Calculated properties

formula	space group	theory	V/N [Å3/atom]
orthorhombic TiBaTe₃	Cmc2₁	r2SCAN	33